Task: estimate the r2SCAN ΔSCF result for an O atom (neighbours Ga at 1.87 Å (which has 4 O), Zn at 2.09 Å (3 O), In at 2.09 Å (6 O); 3.26 Å from the defect) at an O vacancy (charge 0; the missing O was bonded to 2 Ga and 1 Zn; nearest metals Ga at 2.3 Å, Zn at 2.7 Å, Ga at 3.1 Å, Ga at 3.2 Å and Zn at 3.5 Å) in amorphous form of InGaZnO₄ (remark: not checked against measurements; a learned potential made the glass; includes a lasting rearrangement of the glass).
Answer: XPS chemical shift ΔEb of the O 1s level relative to its mean in the defect-free film -0.14 eV